compound & case & method & remark & result \\
\hline
monoclinic hafnium(IV) oxide & Sn–Si complex (SnHf–SiHf), charge -1, spin 1/2, about C1 symmetry, nucleus: O with 2 Hf at 2.01 to 2.11 Å and 1 Sn at 2.07 Å, 2.07 Å from the atom with the most spin & DFT-HSE06 & this charge is never the stable one & local p-channel spin population (PAW-sphere projection) 0.048 electrons \\
indium zinc oxide (amorphous, 2 In per 1 Zn) & O atom (bonded to 3 In and 1 Zn at 1.94 to 2.30 Å), defect-free, melt-quenched sample 3 & HSE06 on r2SCAN geometries & such values missed their lab check; a learned potential made the glass; the sign means little, as η is near 1 & oxygen-17 quadrupolar coupling C_Q -2.41 MHz \\
Al2O3 on GaN(0001) & Ga atom (bonded to 4 N at 1.90 to 1.96 Å; 4.0 Å from the defect's centre; 3.5 Å into the GaN from the interface at the Ga face (0001) of GaN) at interstitial H (charge -1; 0.1 Å into the amorphous Al2O3 from the interface at the Ga face (0001) of GaN) in a stack & r2SCAN ΔSCF on HSE06 geometries & atoms' shifts narrowly missed their lab check; one small model of the interface; the glass has partly ordered & Ga 2p XPS peak shift towards higher binding energy from the mean peak position inside defect-free GaN -0.53 eV \\
antipolar Pbca ZrO₂ (001) slab in vacuum (6 cation layers) & bare surfaces, (hkl) referred to 10.1 × 5.3 × 5.1 Å, 1 Al-for-Zr substitution and 1 H interstitial per 53 Å² cell, dopants in the second cation layer & r2SCAN+rVV10 & this method missed its lab check; includes a lasting rearrangement of the host; includes a lasting rearrangement of the host with the dopants in the middle; includes a rearrangement of a face with the dopants in the middle & segregation energy relative to the film center (negative = favorable) -1.134 eV per Al \\